* Pb2CoTeO6 (R-3): PBEsol+DMFT theoretical band gap 2.88 eV
* Ba2TiO3H (Immm): HSE06 hybrid DFT theoretical band gap 0.00 eV
* ScTaPt4Ga2 intermetallic (P-6m2): optB88-vdW theoretical band gap 0.00 eV
* GeSSe (Ima2): DSH+SOC theoretical band gap 3.14 eV
* Re2IrNi3Ga2 intermetallic (P-4m2): HSE06 hybrid DFT theoretical band gap 0.00 eV
* Pb4CaO5 (I4/m): HSE06 hybrid DFT theoretical band gap 1.40 eV
* AuCu2GeTe4 (I-42m): HSE06 hybrid DFT theoretical band gap 0.00 eV
* LuPdAl (Pnma), -1.5% uniaxial strain along [001]: HSE06 hybrid DFT theoretical band gap 0.00 eV
* TaVPd10 intermetallic (C2/m): DFT (PBEsol) theoretical band gap 0.00 eV
* Nb2AlW12 intermetallic (I4/m), shear strain of +4.5% between the [110] and [001] directions: TASK theoretical band gap 0.00 eV
* SnHg4SeTe4 (Imm2): r²SCAN+rVV10 theoretical band gap 0.31 eV
* Mg5ZnSTe5 (P3m1): r²SCAN+SOC theoretical band gap 1.80 eV